DFT-r2SCAN gives ordered In0.5Al0.5P0.75Sb0.25 (Pmm2) (cell parameters taken from In2Al2P3As) a mean distance to the nearest neighbour of 2.445 Å and a mean distance from the Sb site to its 4 nearest neighbours of 2.635 Å.

DFT (LDA) predicts that Cd3Zn3S4Se2 (P3m1) has a formation energy of -0.69 eV/atom.

DFT-HSE06 gives GaAl3P3Sb (R3m) a lattice constant a of 7.984 Å, a lattice constant c of 9.768 Å, a density of 3.376 g/cm³, a mean distance to the nearest neighbour of 2.422 Å and a mean distance from P to its 4 nearest neighbours of 2.405 Å.

PBEsol+DMFT predicts that NbRuAl (Cmcm) (cell parameters taken from ZrRuAl) has a theoretical band gap of 0.00 eV.

DFT-r2SCAN gives ZrMn2S6 (P-3m1) a net magnetic moment of 0.67 μB/atom.

DFT (LDA) predicts that ordered Mg0.75Zn0.25O (Pmmm) (-1% uniaxial strain parallel to [010]) has an energy relative to the unstrained cell of 0.822 meV/atom and a uniaxial stress, positive in tension of -2.731 GPa.

PET-OMAD-S (machine-learned potential) predicts that ordered Ge0.4Sn0.6 (R3m) (+4.5% (0001) biaxial strain) has a volume of 31.6 Å³/atom.

DFT-PBEsol predicts that Ti2Nb2Ru (R-3m) has a volume of 16.0 Å³/atom.

PET-OMat-S (machine-learned potential) gives Rh2CdHg3 (Cmmm) (remark: without LO-TO splitting) a highest zone-center phonon frequency of 154 cm-1.

DFT-HSE06 gives Ca2PtAu5Al4 (Cmmm) (remark: doubtful: the cell and its end members may not have kept one structure) an energy of mixing from CaPt3Al2 and CaAu3Al2 in the P6/mmm structure of 7.963 meV/atom.

optPBE-vdW predicts that Cd2MnI6 (P-31m) has a formation energy of -0.85 eV/atom.

DFT-PBEsol gives Ge2N2O (I4/mmm) a density of states within about 0.2 eV of the Fermi level of 0.141 states/eV per atom.

N12 predicts that Sr3As2 (P-3m1) has a mean electron effective mass of 0.39 m_e.

MACE-MPA-0+D3(BJ) (machine-learned potential) predicts that SrCaNI (P-3m1) has a lowest optical phonon at the zone centre (negative if imaginary) of 51.01 cm⁻¹.

PET-MAD-S 1.6 (machine-learned potential) predicts that ScGaN2 (P3m1) (-3% uniaxial strain along [1-100]) has an energy relative to the unstrained cell of 6.531 meV/atom and a uniaxial stress, positive in tension of -5.313 GPa.

EAM (force field) gives MgCu5 (Cmmm) (cell parameters taken from MgNi5) (remark: without LO-TO splitting) a highest zone-center phonon frequency of 379 cm-1.